{"formula": "C₁₂H₂₂Cl₂MgN₁₀O₆", "sg": "P-1", "xc": "r²SCAN+rVV10", "mean Bader charge (Mg) [e]": 1.78, "mean Bader charge (C) [e]": 0.36, "mean Bader charge (O) [e]": -1.31, "mean Bader charge (N) [e]": -0.64, "mean Bader charge (H) [e]": 0.44, "mean Bader charge (Cl) [e]": -0.77}
{"formula": "CaBeO₂", "sg": "P3₁21", "xc": "r2SCAN meta-GGA", "electrons per atom (filled shells, O 2p)": 5.2, "band centre from the valence band top (filled shells, O 2p) [eV]": -1.77}
{"formula": "InPS₄", "sg": "I-4", "xc": "r2SCAN meta-GGA", "bulk over shear modulus": 1.68, "longitudinal sound speed [km/s]": 3.61, "transverse sound speed [km/s]": 2.08, "mean sound speed [km/s]": 2.31, "Debye temperature [K]": 235, "minimum lattice thermal conductivity [W/(m K)]": 0.51}
{"formula": "CaRh2Ga3", "sg": "P6/mmm", "xc": "r2SCAN meta-GGA", "width of hyperbolic range [eV]": 0.00, "mean interband ε2 from 800 to 2500 nm": 35}
{"formula": "SbCl₃F₂ (antimony trichloride difluoride)", "sg": "I-4", "xc": "r²SCAN+rVV10", "electrons per atom (filled shells, Sb 5s)": 1.0, "band centre from the valence band top (filled shells, Sb 5s) [eV]": -9.62, "electrons per atom (filled shells, Sb 5p)": 1.2, "band centre from the valence band top (filled shells, Sb 5p) [eV]": -4.17, "electrons per atom (filled shells, Cl 3p)": 5.3, "band centre from the valence band top (filled shells, Cl 3p) [eV]": -1.07}
{"formula": "Sc₂Ag₃Zn₄", "sg": "P-3m1", "xc": "r2SCAN meta-GGA", "volume [Å³ per atom]": 16.6}
{"formula": "Sr2ScGaO5", "sg": "Cmc21", "xc": "HSE06 hybrid DFT", "calculated least direct gap [eV]": 4.93, "calculated band gap with spin-orbit coupling [eV]": 4.93}
{"formula": "Y₄Mg₇Si₆", "sg": "C2/m", "xc": "r2SCAN meta-GGA", "resistivity times mean free path along worst axis [×10⁻¹⁶ Ω m²]": 56.0}